Computed values

InAl$_{3}$As$_{2}$Sb$_{2}$ [P3m1], (11$\bar{2}$0) slab, 6.4-Å-thick slab; PBEsol; surface energy σ 0.5 J/m2
FrAgSnCl$_{4}$F$_{2}$ [C2]; HISS; calculated bandgap energy 4.8 eV
CrRh2 [P-62m]; MACE-MPA-0 (machine-learned potential); VRH shear modulus G 109.8 GPa; VRH Young's modulus 286.8 GPa; second-order elastic constant C$_{11}$ 392.0 GPa; second-order elastic constant C$_{12}$ 181.2 GPa; second-order elastic constant C$_{13}$ 153.7 GPa; second-order elastic constant C$_{33}$ 456.9 GPa
B5N2P2As [I-4m2], Zn-for-B substitution (next to 2 N), 1 in every 25 substituted; r2SCAN; calculated largest energy gap near the Fermi level 0.291 eV; calculated energy gap between occupied and unoccupied states 0.000 eV
hexagonal sodium phosphide [P6$_{3}$/mmc], neutral V$_\text{P}$, 24-atom cell, P-rich growth conditions; LDA (remark: doubtful: it includes the strain energy of another functional's geometry); ΔE$_{f}$ 2.5 eV
Ti$_{2}$TaNb$_{3}$ [P$\bar{1}$], (010) slab, 10.7-Å-thick slab; SOGGA; D(E) averaged from about 0.2 eV below to about 0.2 eV above E$_{F}$ 1.470 states/eV per atom
Sc$_{4}$ZnC$_{2}$Bi [P$\bar{6}$m2], W$_\text{Sc}$ (site 2 of 2), substitution level 1/16; r2SCAN+SOC; D(E) averaged from about 0.4 eV below to about 0.4 eV above E$_{F}$ 0.526 states/eV per atom
Mo7Ag [P4/mmm], neutral Mo-on-Ag antisite, 32-atom cell, Mo-rich; HSE06 (remark: doubtful: it includes the strain energy of another functional's geometry); ΔE$_{f}$ 0.0 eV
Sn5S6Se4 [P-3m1], neutral S vacancy (site 2 of 3), 45-atom cell, from the pure elements; HSE06+D3(BJ) (remark: doubtful: it includes the strain energy of another functional's geometry); ΔE$_{f}$ 1.9 eV
In$_{3}$Al$_{2}$P$_{4}$Sb [R3m]; HSE06; enthalpy of formation -0.4 eV/atom
K$_{2}$PdTe$_{2}$ [Immm], (100) slab, 10.0-Å-thick slab; TASK (remark: doubtful); E$_{vac}$ − E$_{F}$ 3.0 eV
Y$_{2}$Pt$_{3}$ZnGa$_{4}$ [C222]; r2SCAN+rVV10; D(E) averaged from about 0.4 eV below to about 0.4 eV above E$_{F}$ 0.472 states/eV per atom